Simulation summary

HSE06 run on O on C's site with added H near the interface of nitrided SiO2 on the polar faces of 4H-SiC, 6.8 Å into the 4H-SiC from interface 1 (4H-SiC Si face (0001), SiO2 nitrided) (remark: one site in one model; a metastable level; the passivant doesn't stay bonded at the defect; this method missed its lab check) finished: defect level (+3/+2) above E_V of 4H-SiC = 1.58 eV